Computed values

Calculations on CuNaS (Cmcm, no. 63) with r²SCAN+rVV10 yield a formation energy of -0.73 eV atom⁻¹.
With r2SCAN, we obtain for NaLiNi2Ge2 (P4mm) a formation energy of -0.27 eV atom⁻¹.
With r²SCAN+rVV10, we obtain for CsI<sub>3</sub>Rb (Cmmm, no. 65) a formation energy of -1.32 eV atom⁻¹.
With r2SCAN, we obtain for Bi<sub>2</sub>FSnTe<sub>2</sub> (P-3m1, no. 164) a formation energy of -0.64 eV atom⁻¹.
With r2SCAN, we obtain for PtY<sub>3</sub> (Pnma, no. 62) a formation energy of -0.76 eV atom⁻¹.
Calculations on Au<sub>2</sub>In<sub>2</sub>La (I4/mmm, no. 139) with r2SCAN yield a formation energy of -0.70 eV atom⁻¹.
Experiment gives Fe2C (phase not stated) a formation enthalpy of 20.6 kJ/mol (298 K). Calculations on Fe2C (Pnnm) with r2SCAN yield a formation energy of 0.20 eV atom⁻¹.
Calculations on PtSnSr (Pnma, no. 62) with r²SCAN+rVV10 yield a formation energy of -0.94 eV atom⁻¹.